DFT results

Formula  Symmetry  Method  Theoretical excess of the least direct gap over the band gap in mBJ [eV]
As₂Ca₃Mg₂Te₂  R3̄m  mBJ  0.84
MgTe₂Zn  R3m  mBJ  0.00
InAl3O6  Pna21  mBJ  0.00
AgHgCdGaS4  Pc  mBJ  0.00
TeO3  R-3c  mBJ  0.00